Simulation summary

crystal & space group & theory & result \\
\hline
ScNbO4 (scandium orthoniobate) & C2/c & optPBE-vdW & elastic Debye temperature θ_D 489.6 K \\
ordered In0.25Ga0.25Al0.5P & Amm2 & r²SCAN & ΔE_f -0.58 eV atom⁻¹ \\